DFT results

OFR2 predicts that Zr-site Hf (Hf(Zr)) (next to 4 Mg and 8 Zr) in MgZr4Zn in No. 123 (on 1 of 16 sublattice sites) has an electronic DOS in a window of about ±0.4 eV centered on the Fermi energy of 0.956 states/eV per atom.
r²SCAN+rVV10 gives Mn3FeB2C2 in Pm (remark: doubtful: the cell and its end members may not have kept one structure) a Mn3FeB4–Mn3FeC4 mixing energy (Pm endmembers as reference) of 40.83 meV/atom.
HSE06+D3 predicts that a two-dimensional structure of SnPtSSe3 in No. 8 (1L) has a calculated band gap of 1.70 eV.
BEEF-vdW predicts that Sc6As2S in No. 12 has a volume per atom of 20.4 Å³ per atom.
PBEsol predicts that a neutral C interstitial in Co2Pt2Ni3 in C2/m (28-atom cell, from the pure elements) has a defect formation enthalpy ΔH_f of 1.19 eV.
vdW-DF2 predicts that N-site C (C(N)) (site 2 of 2) in CdSiN2 in No. 33 (on 1 of 16 sublattice sites) has a total spin magnetic moment of the cell of 1 μB and a highest spin moment of any atom of 0.416 μB.
r²SCAN predicts that a neutral O self-interstitial (O(i)) in Zr4CO in No. 30 (24-atom supercell, referenced to the pure elements) has a defect formation enthalpy ΔH_f of -5.54 eV.
r²SCAN+rVV10+SOC gives a neutral Mg vacancy (14-fold site) in Ba3SrMg4 in P4/mmm (32-atom cell, from the pure elements) (remark: doubtful: it includes the strain energy of another functional's geometry) a defect formation enthalpy ΔH_f of 0.63 eV.
HSE06 gives a (100) slab of TiNb2As in No. 82 (thickness t = 10.2 Å) (remark: doubtful: it includes the strain energy of another functional's geometry) a surface energy per unit area of 2.27 J/m2.
HSEsol predicts that MgPb4Se5 in No. 12 has a calculated band gap of 0.96 eV.
HSE06 gives a (110) slab of TaNb2W3 in No. 123 (thickness t = 4.5 Å) (remark: doubtful: it includes the strain energy of another functional's geometry) a surface energy per unit area of 3.14 J/m2.
MACE-MPA-0 (machine-learned potential) predicts that a neutral vacant Ge site (Va(Ge)) in BaZn2GeSi in No. 107 (25-atom supercell, referenced to the pure elements) has a defect formation enthalpy ΔH_f of 1.39 eV.